Computed values

splitting of surface-bound CH3CH(CH3)OH into surface-bound CH3CH(CH3)O and H on the molybdenum (110) surface already carrying 2.3 ethylcyclopentadienyl ligands per square nanometer, in-plane cell area 1.75 nm² by RPBE//rev-vdW-DF2 (remark: the reactant is unbound in this method, so this means little) → activation energy from the adsorbed reactant 0.58 eV
thermal ALD of NiAl on Al/Ni-terminated NiAl(110) from Ni(dmap)2, then AlH(CH3)2, doses: 10 Pa for 2 s then 100 Pa for 10 s, with 5 s purges, dmap: 1-dimethylamino-2-propoxide by a mean-field microkinetic model on r²SCAN+rVV10//rev-vdW-DF2 (worse than guessing on published processes) (remark: this model missed its lab check; growth from the precursor alone may be false; the model has no sink for the precursor's carbon, so any that stays limits growth; saturation is unsure, as dense layers rebuild the surface; no growth of NiAl, with solid C favoured; that may be false, as this functional puts deposition too far uphill) → net Al loading per cycle at T = 100 °C 0.00 atoms/nm², net Ni loading per cycle at T = 100 °C 0.015 atoms/nm², net Al loading per cycle at T = 200 °C 0.00 atoms/nm², net Ni loading per cycle at T = 200 °C 0.014 atoms/nm²
non-crystalline HfO2 carrying 6.7 OH per nm² of surface, surface Hf atom (bonded to 6 O, and to N of the adsorbate; 1.5 Å below the adsorbate-free surface's top heavy atom) beside reacted Al(NMe2)3 (turned into C6H19AlN3 (with H from the slab, on Hf and O)), at a coverage of 0.84/nm² by r²SCAN on r²SCAN+rVV10 geometries (remark: one small patch, and a learned potential made the glass; other products may be lower) → ground-state partial charge on Hf from Bader analysis 2.63 e, q_Bader(Hf) with the core hole (hole charge included) 2.75 e
amorphous SiO2 layer between (0001)-oriented ruthenium electrodes with an additional 1.1 oxygen atoms per square nanometre, Ru atom (bonded to 1 Si at 2.50 Å and 11 Ru at 2.61 to 2.76 Å; bonded to the added Si; 2.1 Å into the electrode from the electrode's outer plane) at Si on Ru's site (in the electrode's outer plane) in a stack by r²SCAN ΔSCF (remark: atoms' shifts narrowly missed their lab check; one small model of the interface) → Ru 3d XPS binding energy difference (solid vs. Fermi level minus gas-phase RuO4 vs. vacuum level) -15.27 eV, Ru 3d core-level shift relative to the mean binding energy inside the defect-free electrode -0.15 eV